Simulation summary

## 4H-SiC (P63mc), O on C's site next to P on C's site, in its lowest form at each charge
r²SCAN results
remark: the pair may not be bound; not checked against measurements
minimum principal component of the elastic dipole tensor, charge state +3, Fermi level at the valence band maximum (positive for expansion): 4.2 eV
second-largest principal value of the elastic dipole tensor Pij at q = +3 with the Fermi level at the valence band edge (positive sign for expansion): 20.2 eV
highest principal component of the elastic dipole tensor, P_max (charge state +3, Fermi level at the valence band maximum, positive for expansion of the host): 25.9 eV

## orthorhombic HfO2 (hafnium oxide) (Pca2_1, No. 29), Ru_i defect, at the energy minimum of the migration path
HSE06 results
remark: a rival form or path lies close; the supercell may bias an open shell's anisotropy; not checked against measurements
minimum principal component of the elastic dipole tensor, charge state +1, Fermi level at the valence band maximum (positive for expansion): 19.1 eV
second-largest principal value of the elastic dipole tensor Pij at q = +1 with the Fermi level at the valence band edge (positive sign for expansion): 21.5 eV
highest principal component of the elastic dipole tensor, P_max (charge state +1, Fermi level at the valence band maximum, positive for expansion of the host): 30.5 eV